Calculated properties

With r2SCAN with HSE06 band edges, we obtain for an As<sub>Nb</sub> center in ferroelectric LiNbO<sub>3</sub> (in the growth that favours it most) a formation energy with Fermi level at valence band top (charge -2) of 8.69 eV. Calculations on Al on Si's site in Ba2Si [Pnma] (in the growth that favours it most) with r2SCAN with HSE06 band edges yield a formation energy with Fermi level at valence band top (charge +3) of 1.36 eV and a formation energy with Fermi level at valence band top (charge +2) of 1.42 eV. With r2SCAN with HSE06 band edges, we obtain for interstitial Ti in baddeleyite-type TiO2 [P21/c] (in the growth that favours it most) (remark: further charges may be stable) a formation energy with Fermi level at valence band top (charge +2) of -2.44 eV and a formation energy with Fermi level at valence band top (charge +1) of 0.54 eV. Calculations on a Fe<sub>Cu</sub> center in Cu<sub>2</sub>WO<sub>4</sub> [P-1] (site 2i at 0.22 0.7 0.4, in the growth that favours it most) with r2SCAN with HSE06 band edges yield a formation energy with Fermi level at valence band top (charge +1) of 0.49 eV. Calculations on a Nb<sub>Ti</sub> center in cubic SrTiO<sub>3</sub> [Pm-3m] (in the growth that favours it most) with r2SCAN with HSE06 band edges (remark: further charges may be stable; The perfect crystal gains by a distortion that a defect or a carrier set off in another calculation, so it is probably unstable at 0 K, and these numbers are for the undistorted form) yield a formation energy with Fermi level at valence band top (charge +1) of -3.18 eV and a formation energy with Fermi level at valence band top (charge 0) of 0.15 eV. Calculations on a V<sub>Te</sub> center in Bi<sub>2</sub>TeO<sub>6</sub> [P2<sub>1</sub>/c] (in equilibrium with the phases into which the crystal would decompose) with r2SCAN with HSE06 band edges yield a formation energy with Fermi level at valence band top (charge +4) of 0.30 eV and a formation energy with Fermi level at valence band top (charge +3) of 0.32 eV. Calculations on N on F's site in Mg2NF [I41/amd] (in the growth that favours it most) with r2SCAN with HSE06 band edges yield a formation energy with Fermi level at valence band top (charge -1) of 4.50 eV and a formation energy with Fermi level at valence band top (charge -2) of 6.60 eV. With r2SCAN with HSE06 band edges, we obtain for a Cr<sub>W</sub> center in Ag<sub>2</sub>W<sub>2</sub>O<sub>7</sub> [P-1] (site 2i at 0.23 0.25 0.72, in equilibrium with the phases into which the crystal would decompose) a formation energy with Fermi level at valence band top (charge 0) of 0.97 eV, a formation energy with Fermi level at valence band top (charge -1) of 2.43 eV and a formation energy with Fermi level at valence band top (charge -2) of 4.93 eV. Calculations on a Nd<sub>Cd</sub> center in monteponite (CdO) (in the growth that favours it most) with r2SCAN with HSE06 band edges (remark: further charges may be stable; Its formation energy is below zero at every Fermi level, so either the crystal takes up this defect in bulk, or a competing phase that would limit it isn't listed) yield a formation energy with Fermi level at valence band top (charge 0) of -0.77 eV. Calculations on a Cu<sub>i</sub> center in Au<sub>2</sub>O(SeO<sub>3</sub>)<sub>2</sub> [Pba2] (in equilibrium with the phases into which the crystal would decompose) with r2SCAN+rVV10 with HSE06 band edges (remark: further charges may be stable) yield a formation energy with Fermi level at valence band top (charge +1) of 0.21 eV. With r2SCAN with HSE06 band edges, we obtain for Cl on O's site in BaMgO2 [P4/nmm] (site 2c at 0.25 0.25 0.66, in the growth that favours it most) (remark: further charges may be stable) a formation energy with Fermi level at valence band top (charge +1) of -1.85 eV. Calculations on interstitial Ca in Ca2SnO4 [Imma] (in the growth that favours it most) with r2SCAN with HSE06 band edges (remark: further charges may be stable) yield a formation energy with Fermi level at valence band top (charge +2) of -4.66 eV. With r2SCAN with HSE06 band edges, we obtain for a S<sub>F</sub> center in perovskite KMgF<sub>3</sub> (in the growth that favours it most) (remark: further charges may be stable) a formation energy with Fermi level at valence band top (charge +3) of -3.13 eV, a formation energy with Fermi level at valence band top (charge +2) of -1.57 eV and a formation energy with Fermi level at valence band top (charge +1) of 0.26 eV. Calculations on a Sn<sub>Sb</sub> center in BaSb<sub>2</sub>B<sub>2</sub>O<sub>7</sub> [R32] (in the growth that favours it most) with r2SCAN with HSE06 band edges yield a formation energy with Fermi level at valence band top (charge +1) of 1.06 eV. Calculations on a Ga<sub>Nb</sub> center in Ba<sub>2</sub>GaNbO<sub>6</sub> [Fm-3m] (in the growth that favours it most) with r2SCAN with HSE06 band edges yield a formation energy with Fermi level at valence band top (charge -1) of 4.05 eV and a formation energy with Fermi level at valence band top (charge -2) of 5.18 eV. Calculations on Sb on Ge's site in GeSi3O8 [P3221] (in the growth that favours it most) with r2SCAN with HSE06 band edges yield a formation energy with Fermi level at valence band top (charge +1) of -1.56 eV, a formation energy with Fermi level at valence band top (charge 0) of 2.12 eV and a formation energy with Fermi level at valence band top (charge -1) of 6.55 eV.